* Na2InGaGe4N8 in P-4: DFT-HSE06 theoretical band gap 2.76 eV
* Mg2Pt3O6(OH)4 in R-3: DFT-HSE06 theoretical band gap 3.47 eV
* ZnBeSi2N4 in I-4: DFT-r2SCAN theoretical band gap 4.04 eV
* Sr3BiCuTi3O12 in Cc: DFT-r2SCAN theoretical band gap 1.10 eV
* Y2O2Se (yttrium oxyselenide) in P-3m1: DD-r2SCANH with spin-orbit coupling theoretical band gap 3.66 eV
* BeZn2Si3As6 in Fdd2: DFT-r2SCAN theoretical band gap 1.35 eV
* Sc6Ti6ON10 in C2/m: DFT-r2SCAN theoretical band gap 0.00 eV
* KGdHfO4 in Pnma: DFT-HSE06 theoretical band gap 5.63 eV
* Y7MoSi8O28 in P1: HSEsol theoretical band gap 3.92 eV
* PbCu2TiS4 in P3121: DFT-HSE06 theoretical band gap 2.30 eV
* SrPdO3 in Pnma: DFT-HSE06 theoretical band gap 1.29 eV
* Cd3Si2Se6 in P-31c: r2SCAN+rVV10 theoretical band gap 1.14 eV
* ordered In0.75Ga0.25N in Cm: DFT-HSE06 theoretical band gap 1.04 eV
* Ni12In6TaTe12 in P21: DFT-HSE06 theoretical band gap 0.00 eV
* Tm2YSiO5N in Cmc21: DD-RSH-CAM (remark: 4f levels left out) theoretical band gap 6.11 eV
* Li4Sr3CaGa3AlN8 in P-1: DD-RSH-CAM with spin-orbit coupling theoretical band gap 3.77 eV